{"formula": "alpha-Mg2SiO4", "case": "-4.5% axial strain in the [100] direction", "xc": "PBEsol", "mean electron effective mass [m_e]": 0.41}
{"formula": "SiC", "sg": "P-6m2", "case": "under biaxial strain of +3.6% in the (0001) plane, other dimensions fixed", "expt.": "unstrained SiC (phase not stated): electron mass = 0.6 m_e (mean value)", "xc": "rev-vdW-DF2", "mean electron effective mass [m_e]": 0.36}
{"formula": "Cs2AgSbCl6 double perovskite", "sg": "Fm-3m", "case": "+3.6% shear strain between [110] and [001]", "xc": "PBEsol", "remark": "doubtful", "mean electron effective mass [m_e]": 0.35}
{"formula": "mercury indium gallium sulfide HgInGaS4", "sg": "Aem2", "xc": "PBEsol", "mean electron effective mass [m_e]": 0.15}
{"formula": "cadmium zinc oxide CdZn3O4", "sg": "Cm", "case": "under biaxial strain of +2% in the (100) plane, other dimensions fixed", "xc": "PBEsol", "remark": "doubtful: the gap is so narrow that the bands may be inverted", "mean electron effective mass [m_e]": 0.06}
{"formula": "Al2Cu2SSe3", "sg": "C2", "xc": "PBEsol", "mean electron effective mass [m_e]": 0.14}
{"formula": "indium gallium nitride InGa2N3", "sg": "I-4m2", "case": "-2% axial strain in the [001] direction", "xc": "LDA", "mean electron effective mass [m_e]": 0.09}
{"formula": "Mg3SiGe2N6", "sg": "P31c", "xc": "PBEsol", "mean electron effective mass [m_e]": 0.19}
{"formula": "Bi5SbSeTe8", "case": "freestanding sheet, in-plane ε_xx = ε_yy = -2%", "xc": "r2SCAN", "mean electron effective mass [m_e]": 0.13}
{"formula": "WSSe", "case": "freestanding sheet, in-plane ε_xx = ε_yy = -2%", "xc": "GFN1-xTB (tight binding)", "mean electron effective mass [m_e]": 0.69}
{"formula": "aluminum indium nitride Al3InN4", "sg": "Pm-3m", "case": "-1% axial strain in the [110] direction", "xc": "SCAN", "mean electron effective mass [m_e]": 0.36}
{"formula": "α-BiB3O6", "case": "under biaxial strain of +2.25% in the (100) plane, other dimensions fixed", "xc": "PBE", "mean electron effective mass [m_e]": 0.97}
{"formula": "indium gallium phosphide In2GaP3", "sg": "Cm", "xc": "PBEsol", "mean electron effective mass [m_e]": 0.07}
{"formula": "mercury gallium sulfide HgGa2S4", "sg": "Aem2", "xc": "PBE", "mean electron effective mass [m_e]": 0.19}
{"formula": "magnesium cadmium zinc oxide Mg3CdZn2O6", "sg": "P3m1", "case": "at 5 gigapascals", "xc": "PBEsol", "mean electron effective mass [m_e]": 0.31}
{"formula": "tungsten molybdenum selenide W3MoSe8", "sg": "Imm2", "xc": "GFN1-xTB (tight binding)", "remark": "doubtful", "mean electron effective mass [m_e]": 0.72}
{"formula": "Zr3Se2S4", "sg": "P-1", "xc": "optB88-vdW", "remark": "doubtful", "mean electron effective mass [m_e]": 0.58}
{"formula": "Ge2PBr", "case": "sheet, -2.4% uniaxial strain along a shortest lattice vector", "xc": "LDA", "mean electron effective mass [m_e]": 0.44}
{"formula": "yttrium scandium aluminum nitride YSc2AlN4", "sg": "I4/mmm", "xc": "PBE", "mean electron effective mass [m_e]": 0.24}
{"formula": "cadmium indium aluminum oxide CdInAlO4", "sg": "R3m", "case": "-1% axial strain in the [11-20] direction", "xc": "PBEsol", "remark": "doubtful: the differences between the cells may be largely numerical noise or rounding", "mean electron effective mass [m_e]": 0.22}
{"formula": "CaRb2H2Cl2", "sg": "P4/mmm", "xc": "r2SCAN+D3(BJ)", "mean electron effective mass [m_e]": 0.90}
{"formula": "GaAlBN3", "sg": "P63mc", "xc": "r2SCAN+D3(BJ)", "mean electron effective mass [m_e]": 0.33}
{"formula": "GaB3N2As2", "sg": "Pmm2", "xc": "LDA", "mean electron effective mass [m_e]": 0.43}
{"formula": "Ge3Si3N8", "sg": "Pm", "case": "-1% axial strain in the [001] direction", "xc": "rev-vdW-DF2", "mean electron effective mass [m_e]": 0.37}